hafnium dioxide (HfO<sub>2</sub>) (#29), N<sub>O</sub>-Ti<sub>Hf</sub>, most stable geometry for each charge state by hybrid DFT (HSE06) (remark: not checked against measurements) => change in charged-state formation energy at E<sub>F</sub> = VBM, q = +3, hydrostatic ΔV/V = -1.5% 17 meV, change in charged-state formation energy at E<sub>F</sub> = VBM, q = +3, hydrostatic ΔV/V = +1.5% -41 meV, change in defect formation energy at -2% biaxial strain in the (001) plane for charge state +3, with the Fermi level at the VBM 45 meV, change in defect formation energy at +2% biaxial strain in the (001) plane for charge state +3, with the Fermi level at the VBM -102 meV, ΔE<sub>f</sub> (q = +3, E<sub>F</sub> = E<sub>VBM</sub>) at -1% strain under uniaxial stress along [100] 21 meV, ΔE<sub>f</sub> (q = +3, E<sub>F</sub> = E<sub>VBM</sub>) at +1% strain under uniaxial stress along [100] -28 meV